Computed values

Within HSE, oxygen incorporated on the nitrogen sublattice (site 2 of 3) in Hf₃Zr₄N₇ (space group R3) (1 in 14) (remark: doubtful: it includes the strain energy of another functional's geometry) is found to have an energy of substitution of -1.21 eV.